Simulation summary

r2SCAN+rVV10 gives the band of the Si-O stretch of OH bonded to Si (mixed with the bend of OH bonded to Si; motion of the slab's own bonds; the highest in wavenumber of 3 such; one mode per cell) at the reacting site before the step O-H* + O-SiMe2(NMe2)* → (O)2SiMe2* + HNMe2 (earlier: SiMe2(NMe2)2 binds at O-H and loses NMe2 as HNMe2) on OH-terminated amorphous SiO₂ (4.1 OH nm⁻²) (cell area 1.5 nm²) (remark: such values missed their lab check in r2SCAN+rVV10; one small patch, and a learned potential made the glass) a harmonic wavenumber of 1046 cm-1.